{"formula": "HfCuNaSe3", "sg": "Cmcm, No. 63", "xc": "r2SCAN+rVV10", "theoretical Kane energy parameter of the lowest vertical band-to-band transition [eV]": 0.40}
{"formula": "caesium zinc phosphate (CsZnPO4)", "sg": "Pnma, No. 62", "xc": "r2SCAN+rVV10", "theoretical Kane energy parameter of the lowest vertical band-to-band transition [eV]": 0.00}
{"formula": "CdBaSbH", "sg": "P3m1, No. 156", "xc": "DFT (r2SCAN)", "theoretical Kane energy parameter of the lowest vertical band-to-band transition [eV]": 9.96, "theoretical energy of the absorption threshold above the fundamental gap [eV]": 0.08}
{"formula": "alpha-germanium monosulfide", "xc": "r2SCAN+D4", "theoretical Kane energy parameter of the lowest vertical band-to-band transition [eV]": 0.16}
{"formula": "GaInZn4O7", "sg": "P6_3/mmc, No. 194", "xc": "r2SCAN+rVV10", "theoretical Kane energy parameter of the lowest vertical band-to-band transition [eV]": 2.46}
{"formula": "ZnRbSb", "sg": "P6_3/mmc, No. 194", "xc": "r2SCAN+rVV10", "theoretical Kane energy parameter of the lowest vertical band-to-band transition [eV]": 10.38}
{"formula": "magnesium thioaluminate (MgAl2S4)", "sg": "R-3m, No. 166", "xc": "r2SCAN+rVV10", "theoretical Kane energy parameter of the lowest vertical band-to-band transition [eV]": 0.62}
{"formula": "PtK2P2", "sg": "Cmcm, No. 63", "case": "gap: HSE06, wavelength: 589, thickness: 500", "xc": "r2SCAN+rVV10", "theoretical Kane energy parameter of the lowest vertical band-to-band transition [eV]": 0.00}